DFT results

monoclinic C13H17Cl2NO (space group P2_1, no. 4) by r2SCAN+rVV10 → energy offset between the first and second valence bands 0.00 eV
triclinic HfTe4Cl6 (space group P-1, no. 2) by r2SCAN+rVV10 → mean Bader atomic volume of hafnium 11.4 Å^3, mean Bader atomic volume of tellurium 35.0 Å^3, mean Bader atomic volume of chlorine 30.5 Å^3
monoclinic C6H8K2O8 (space group P2_1/c, no. 14) by r2SCAN+rVV10 → per-atom electron population of the occupied O(2p) states 4.8, occupied O 2p band centre relative to the VBM -3.24 eV
C18H46Cl2N2O2Si2 (space group P-1) by r2SCAN+rVV10 → elastic modulus c11 23.9 GPa, elastic modulus c12 5.3 GPa, elastic modulus c13 7.4 GPa, elastic modulus c22 16.7 GPa, elastic modulus c23 12.4 GPa, elastic modulus c33 24.3 GPa